DFT results

When Li9MgCo2O3 in P-3m1, No. 164 is calculated with vdW-DF2 (remark: doubtful: it includes the strain energy of another functional's geometry), the ΔH_mix relative to Li3MgO (Pm-3m) and Li3CoO (Pm-3m) is -20.21 meV per atom.